First-principles data

We ran r2SCAN ΔSCF on r2SCAN+rVV10 geometries on an Al atom (bonded to C and 2 Cl, and to O of the surface) of intact adsorbed AlMeCl2 on a-Al2O3 with OH coverage of 7.2 nm⁻² (adsorption density 0.90 nm⁻²) (remark: its lab check passed, but had no case like this; one small patch, and a learned potential made the glass; the surface is metastable, as it has a lower form; its calibration, in a metal, may not carry over) and found that its core-level Al 2p3/2 binding energy (from the vacuum level of the adsorbate-free surface, calibrated to one measured line) is 79.55 eV.